With hybrid DFT (HSE06), we obtain for ZrHgCu2Se2Te2 (Fmm2, No. 42) (+2% biaxial (100) strain at constant perpendicular cell length) a calculated band gap of 0.96 eV.